Simulation summary

F migration by the interstitial mechanism in MoSi2 (space group I4/mmm) (at the highest saddle for diffusion within the (001) plane, F next to 2 Si and 1 Mo) was studied in DFT (r2SCAN), where its shortest F-Si distance equals 1.68 Å, its shortest F-Mo distance equals 2.09 Å, its distance of F from the nearest ideal Si site equals 1.11 Å and its length of F's hop equals 1.86 Å.

F diffusing interstitially in orthorhombic ZrSi2 (space group Cmcm) ((010) in-plane diffusion, highest-lying saddle configuration, fluorine neighboured by 2 Si and 1 Zr) was studied in DFT (r2SCAN), where its shortest F-Si distance equals 1.76 Å, its shortest F-Zr distance equals 2.22 Å, its distance of F from the nearest ideal Si site equals 1.21 Å and its length of F's hop equals 2.45 Å.